* InGa<sub>2</sub>Al<sub>3</sub>PN<sub>5</sub> (space group Cm): SCAN alloy formation enthalpy from the P1 parent compounds InGa<sub>2</sub>Al<sub>3</sub>P<sub>6</sub> and InGa<sub>2</sub>Al<sub>3</sub>N<sub>6</sub> 214.0 meV atom⁻¹
* InGa2Al3P5N (space group Cm): SCAN alloy formation enthalpy from the P1 parent compounds InGa<sub>2</sub>Al<sub>3</sub>P<sub>6</sub> and InGa<sub>2</sub>Al<sub>3</sub>N<sub>6</sub> 109.2 meV atom⁻¹